With r2SCAN meta-GGA, we obtain for near-interfacial interstitial H in a stack of nitrided SiO2 on the polar faces of 4H-SiC (3.5 Å into the amorphous SiO2 from interface 1, the Si face, (0001), of 4H-SiC against nitrided SiO2, bonded to 1 C at charge +1, bonded to 1 Si at charge -1, Fermi level at the VBM of 4H-SiC, against H2 molecules) (remark: one site in one model; its depth differs with its charge; not checked against measurements) a defect formation energy in charge state +1 of -1.78 eV and a defect formation energy in charge state -1 of 3.08 eV.
Calculations on CH3CHC adsorbed on Si-terminated ZrSi2(021) (axes c < a < b) with optB88-vdW//rev-vdW-DF2 (remark: the same calculation in rev-vdW-DF2 missed its lab check) yield a formation energy w.r.t. CH4(g) + H2(g) of 2.57 eV.
With HSE06 hybrid DFT, we obtain for H interstitial in amorphous InGaZnO4 (mean over 13 sites with 1 In + 1 Zn around the site, Fermi level at the conduction band minimum, against ½H2) (remark: a learned potential made the glass; not checked against measurements) a formation energy in charge state -1 (hydride configurations only for charge -1) of 1.00 eV.
Calculations on SiClF adsorbed on Si-terminated C54-TiSi2(111) with RPBE//rev-vdW-DF2 (remark: the same calculation in rev-vdW-DF2 missed its lab check) yield a formation energy (gas-phase reference states: HF, SiH4, HCl, H2) of -1.71 eV.
Calculations on Cu(CH3C(O)CHC(CH2)O)(P(CH3)3) adsorbed on Cu(111) with r2SCAN+rVV10//rev-vdW-DF2 (remark: the same calculation in rev-vdW-DF2 missed its lab check) yield an E_form (ref. Cu(s), CH4(g), H2O(g), PH3(g), H2(g)) of 5.98 eV.
Calculations on BH2 adsorbed on Ru(10-11) with RPBE//rev-vdW-DF2 (remark: the same calculation in rev-vdW-DF2 missed its lab check) yield a formation energy w.r.t. BH3(g) + H2(g) of -2.20 eV.
With r2SCAN meta-GGA, we obtain for V_O near the Al2O3/4H-SiC(0001) interface (0.5 Å into the amorphous Al2O3 from interface 2, the C face, (000-1), of 4H-SiC against Al2O3, at a site bonded to 1 Al + 1 C, Fermi level at the VBM of 4H-SiC, against O2 molecules) (remark: one site in one model; not checked against measurements) a defect formation energy in charge state +1 of 2.96 eV and a defect formation energy in charge state 0 of 2.69 eV.
Calculations on oxygen vacancy (V_O) close to the interface between amorphous HfO2 and amorphous InGaZnO4 (6.5 Å from interface 2 in a-InGaZnO4, coordinated by 1 Ga, 1 In and 1 Zn, E_F at the a-InGaZnO4 VBM, chemical potential referenced to O2 molecules) with r2SCAN meta-GGA (remark: one site in one model; not checked against measurements) yield a defect formation energy in charge state +1 of 3.36 eV and a defect formation energy in charge state 0 of 4.15 eV.
Calculations on interstitial N2 in amorphous In-Zn-O (In:Zn = 5:1) (relative to gas-phase N2 with the Fermi level at the bottom of the conduction band, in the configuration beside a void that for defect charge 0 is molecular N2, one nitrogen atom bonded to no metal and the other to indium at 2.61 Å) with HISS (remark: a learned potential made the glass; not checked against measurements; without dispersion; one site in one model) yield a formation energy in charge state 0 of 1.11 eV.
With DD-PBE0, we obtain for the Cl dopant at the O site of amorphous In-Zn-O with cation ratio In:Zn = 2:1 (averaged over sites, Fermi level at E_C, chemical potentials from ½Cl2 and ½O2) (remark: a learned potential made the glass; not checked against measurements; some sites trap no further electrons) a formation energy in charge state +1 of 1.27 eV.
Calculations on Me-amd adsorbed on Ni/Si-terminated NiSi(010) (axes b < a < c) (Me-amd: N,N'-dimethylacetamidinate) with RPBE//rev-vdW-DF2 (remark: the same calculation in rev-vdW-DF2 missed its lab check) yield a reaction energy to form it from the gases CH4, NH3 and H2 of 4.25 eV.
With HISS, we obtain for the chlorine-on-oxygen substitutional defect in amorphous indium-gallium-zinc oxide (In:Ga:Zn molar ratio of 3:1:1) (oxygen position formerly bound to gallium (1.87 Å) and indium (2.18, 2.25, 2.30 Å), electron chemical potential at the CBM, atomic references ½Cl2 and ½O2) (remark: a learned potential made the glass; not checked against measurements; one site in one model) a formation energy in charge state +1 of 3.04 eV.
Calculations on adsorbed Al(C2H5)3F on Al-terminated Al3Ta(110) with r2SCAN+rVV10//rev-vdW-DF2 (remark: the same calculation in rev-vdW-DF2 missed its lab check) yield an E_form using solid Al and CH4, HF and H2 gases as references of 1.52 eV.
Calculations on Mo(111) with adsorbed MoH2 with RPBE//rev-vdW-DF2 (remark: the same calculation in rev-vdW-DF2 missed its lab check) yield a formation energy from bulk Mo and gaseous H2 of -0.96 eV.
With optB88-vdW//rev-vdW-DF2, we obtain for Al(CH3)3Br adsorbate on Al-terminated γ-TiAl (110) (remark: the same calculation in rev-vdW-DF2 missed its lab check) an E_form using solid Al and HBr, CH4 and H2 gases as references of -0.48 eV.
With r2SCAN+rVV10//rev-vdW-DF2, we obtain for CF2C(O)CC(CF3)O adsorbed on Rh(211) (remark: the same calculation in rev-vdW-DF2 missed its lab check; the slab's lower magnetic state isn't used) a formation energy (gas-phase reference states: H2O, CH4, HF, H2) of 8.79 eV.